DFT results

reaction C2H4* → 2 CH2* on N-terminated ε-TaN(10-11); optB88-vdW//rev-vdW-DF2 (remark: the same calculation in rev-vdW-DF2 missed its lab check); energy barrier for the surface reaction from the adsorbed initial state 1.55 eV; TS energy vs. gas-phase reactant -0.50 eV
CH3N(CH2)CH3* dissociation to CH3N(CH)CH3* + H* on Ni-terminated δ-Ni2Si(100) (cell axes ordered b < a < c); RPBE//rev-vdW-DF2; energy barrier for the surface reaction from the adsorbed initial state 0.94 eV
loss of one H atom from adsorbed CH3CHNCH3 to the Al/Rh-terminated RhAl(110) surface, leaving CH3CNCH3* and H*; optB88-vdW//rev-vdW-DF2 (remark: the same calculation in rev-vdW-DF2 missed its lab check); energy barrier for the surface reaction from the adsorbed initial state 0.29 eV; TS energy vs. gas-phase reactant -0.87 eV
elementary step SiCl4* → SiCl3* + Cl* on the Si-terminated (210) surface of TiSi (cell with b < c < a); optB88-vdW//rev-vdW-DF2 (remark: the same calculation in rev-vdW-DF2 missed its lab check); energy barrier for the surface reaction from the adsorbed initial state 0.35 eV; TS energy vs. gas-phase reactant -0.31 eV
the reaction HI* → H* + I* on Si-terminated MnP-type RhSi(011) (axes b < a < c); optB88-vdW//rev-vdW-DF2 (remark: the same calculation in rev-vdW-DF2 missed its lab check; the saddle is mainly another motion than the bond's breaking); energy barrier for the surface reaction from the adsorbed initial state 0.18 eV; TS energy vs. gas-phase reactant -0.32 eV
CHCCH* dissociation into CHC* and CH* on the Ni/Si-terminated NiSi(111) surface; r²SCAN+rVV10//rev-vdW-DF2 (remark: the same calculation in rev-vdW-DF2 missed its lab check; the barrier may be too low, as DFT didn't follow the whole path); energy barrier for the surface reaction from the adsorbed initial state 1.88 eV
SiH3SiH2* dissociation into SiH3* and SiH2* on the Co/Si-terminated CoSi2(110) surface; RPBE//rev-vdW-DF2 (remark: a bond is so stretched that an adsorbate may be little more than its pieces; the barrier may be far too high, as the path may not begin at the reactant's lowest pose; an earlier saddle may be higher); energy barrier for the surface reaction from the adsorbed initial state 0.49 eV
decomposition of adsorbed CHC to adsorbed CH and adsorbed atomic carbon on the Mo(321) surface; rev-vdW-DF2 (remark: this method missed its lab check); energy barrier for the surface reaction from the adsorbed initial state 1.33 eV